the free ion's multiplets gives EuPt$_{2}$Al$_{2}$ (I4/mmm) an effective paramagnetic moment μ$_{eff}$ of the isolated f-electron ion at 300 K of 7.9 μ_B.
r2SCAN+rVV10 predicts that Hg$_{2}$As$_{2}$PI (C2/c) has an average volume per atom of 25.7 Å^3/atom.
r²SCAN gives KY$_{5}$Ag$_{4}$O$_{10}$ (P6$_{3}$/mmc) a density of 5.44 g/cm³, a formation energy with respect to competing phases of 3 meV/atom and an atomisation energy per atom of 5.65 eV per atom.
r²SCAN gives Ag$_{2}$Co$_{2}$SnS$_{5}$ (C2) a maximum magnetic moment on an individual atom of 2.21 μ_B, a volume magnetization μ$_{0M}$ of 0.00 T and a lowest energy among non-FM spin configurations, referenced to FM of -91 meV per magnetic atom.
r²SCAN predicts that RaOs2O6 (P4/m) has an enthalpy of formation of -1.58 eV per atom.
r²SCAN gives BaAu$_{2}$O$_{4}$ (I4$_{1}$/a) a theoretical band gap E$_{g}$ of 1.84 eV.
r2SCAN+rVV10 predicts that matlockite-type EuBrF (remark: the magnetic order is undecided) has a magnetization M of 2.33 μ_B/atom.
r2SCAN+D4 predicts that LuAgOSe (P4bm) has a magnetization M of 0.00 μ_B/atom.
r²SCAN predicts that InVMoO$_{7}$ (R3m) has a theoretical direct band gap of 3.63 eV.
r2SCAN, on the structure from r2SCAN, of the electrons alone, at long wavelengths gives KCu$_{2}$VS$_{4}$ (Ama2) a r2SCAN refractive index of 2.365 and a birefringence calculated with r²SCAN of 0.294.
r2SCAN+U gives FeVOF$_{6}$ (Ima2) a maximum magnetic moment on an individual atom of 4.06 μ_B, a volume magnetization μ$_{0M}$ of 0.00 T and a lowest energy among non-FM spin configurations, referenced to FM of -46 meV per magnetic atom.
r²SCAN gives VCr (Cmmm) (without spin polarization) an enthalpy of formation of 0.08 eV per atom.